DFT results

Q: What does rev-vdW-DF2 give for SnGe5C2 (space group P3m1)?
A: The ΔEf is 1.05 eV/atom.

Task: estimate the PET-OMat-S+D3(BJ) (machine-learned potential) result for Al3SbAs2 (space group P3m1).
Answer: ΔEf -0.26 eV/atom

Task: estimate the GGA-PBEsol result for YPtGa3 (space group I-4m2).
Answer: ΔEf -0.74 eV/atom

Q: What does GGA-PBEsol give for HfNbCo2Si2 (space group Pmc21) (remark: doubtful: it includes the strain energy of another functional's geometry)?
A: The ΔEf is -0.86 eV/atom.

Q: What does DFT-LDA give for Sn2Ge5Si (space group P3m1)?
A: The ΔEf is 0.07 eV/atom.

Q: What does optB88-vdW give for WZrS2Se2 (space group Pm) (remark: doubtful: it includes the strain energy of another functional's geometry)?
A: The ΔEf is -0.99 eV/atom.

Task: estimate the GGA-PBE result for L10 NiFe.
Answer: ΔEf -0.06 eV/atom

Q: What does TPSS give for BiSbTe3 (space group Immm) (remark: doubtful: it includes the strain energy of another functional's geometry)?
A: The ΔEf is -0.03 eV/atom.

Task: estimate the PET-OMAD-S+D3(BJ) (machine-learned potential) result for HgSc2S4 (space group P-42m).
Answer: ΔEf -1.27 eV/atom

Task: estimate the PBE+D2 result for SiGe (space group Pm) (remark: doubtful: it includes the strain energy of another functional's geometry).
Answer: ΔEf 0.03 eV/atom

Q: What does r²SCAN give for Li18Ga5Si3 (space group P3m1) (remark: doubtful: it includes the strain energy of another functional's geometry)?
A: The ΔEf is -0.25 eV/atom.

Q: What does GGA-PBEsol give for La2FeCoO6 (space group P-1)?
A: The ΔEf is -2.47 eV/atom.

Q: What does PET-OMAD-S (machine-learned potential) give for ZnN2H4Te (space group P21)?
A: The ΔEf is -0.27 eV/atom.

Task: estimate the GGA-PBEsol result for Hf2Ti2CN (space group Pm) (remark: doubtful: it includes the strain energy of another functional's geometry).
Answer: ΔEf -1.00 eV/atom

Q: What does SCAN give for LaYF6 (space group P2/m)?
A: The ΔEf is -4.43 eV/atom.

Task: estimate the RPBE result for B8N7P (space group Cm) (remark: doubtful: it includes the strain energy of another functional's geometry).
Answer: ΔEf -0.93 eV/atom